Calculated properties

When NF3 adsorbed on Si(111), with one H on each top Si atom (coverage 0.87 per nm², intact) is calculated with RPBE-D3//r2SCAN+rVV10 (remark: not checked against measurements; at best metastable, as a reacted form is lower in r2SCAN+rVV10), the E_ad (negative values indicate attraction to the surface) is -0.07 eV.